Simulation summary

[r²SCAN+rVV10] Ba2I3Br (space group C2/m): Br-site V_zz = -1.13 ×10²¹ V/m², η_Q(Br) = 0.99, size of the Br NMR quadrupolar coupling C_Q = 8.42 MHz, max. NQR freq. (Br) = 4.85 MHz